Simulation summary

| formula | space group | method | mean electron effective mass [m_e] |
|---|---|---|---|
| AlSiO3 | P-31m | DFT (PBEsol) | 1.06 |